{"compound": "Tl2YScTe4", "space_group": "R-3m, #166", "method": "the study of doping limits (r2SCAN+rVV10, against HSE06's band edges)", "EF − EV at the p-type doping limit [eV]": -1.28, "n-type doping limit below the conduction band minimum [eV]": 0.33}
{"compound": "BaIn4O7", "space_group": "Cmcm, #63", "method": "the study of doping limits (r2SCAN, against HSE06's band edges)", "EF − EV at the p-type doping limit [eV]": 1.28, "n-type doping limit below the conduction band minimum [eV]": -1.25}
{"compound": "CsMg4P3", "space_group": "P4/mmm, #123", "method": "the study of doping limits (r2SCAN, against HSE06's band edges)", "EF − EV at the p-type doping limit [eV]": 0.18, "n-type doping limit below the conduction band minimum [eV]": -0.48, "max(n-type doping limit below CBM, p-type doping limit above VBM) [eV]": 0.18}
{"compound": "B4As3P", "space_group": "Pmn21, #31", "method": "the study of doping limits (r2SCAN, against HSE06's band edges)", "EF − EV at the p-type doping limit [eV]": -1.22, "n-type doping limit below the conduction band minimum [eV]": -0.13}
{"compound": "SrLaPSe", "space_group": "P4/mmm, #123", "method": "the study of doping limits (r2SCAN, against HSE06's band edges)", "EF − EV at the p-type doping limit [eV]": 0.12, "n-type doping limit below the conduction band minimum [eV]": -0.54}
{"compound": "TeO3", "space_group": "Pnma", "method": "the study of doping limits (r2SCAN, against HSE06's band edges)", "EF − EV at the p-type doping limit [eV]": 1.17, "n-type doping limit below the conduction band minimum [eV]": -2.04}
{"compound": "MgCdSn2As4", "space_group": "I-4, #82", "method": "the study of doping limits (r2SCAN, against HSE06's band edges)", "EF − EV at the p-type doping limit [eV]": 0.23, "n-type doping limit below the conduction band minimum [eV]": -0.57}
{"compound": "La2ZnTiO6", "space_group": "P21/c, #14", "method": "the study of doping limits (r2SCAN, against HSE06's band edges)", "EF − EV at the p-type doping limit [eV]": 1.59, "n-type doping limit below the conduction band minimum [eV]": 1.19}
{"compound": "α-GaGeTe", "method": "the study of doping limits (r2SCAN+rVV10, against HSE06's band edges)", "EF − EV at the p-type doping limit [eV]": -0.91, "n-type doping limit below the conduction band minimum [eV]": 0.03}
{"compound": "Cu2Al2Si5Se10", "space_group": "C2, #5", "method": "the study of doping limits (r2SCAN+rVV10, against HSE06's band edges)", "EF − EV at the p-type doping limit [eV]": 0.64, "n-type doping limit below the conduction band minimum [eV]": 0.56, "lower of the n-type and p-type doping limits [eV]": 0.56}
{"compound": "Ba2HfTiO6", "space_group": "Fm-3m, #225", "method": "the study of doping limits (r2SCAN, against HSE06's band edges)", "EF − EV at the p-type doping limit [eV]": 0.85, "n-type doping limit below the conduction band minimum [eV]": -0.55}
{"compound": "La3IrO6", "space_group": "R-3, #148", "method": "the study of doping limits (r2SCAN, against HSE06's band edges)", "EF − EV at the p-type doping limit [eV]": -0.83, "n-type doping limit below the conduction band minimum [eV]": 2.68}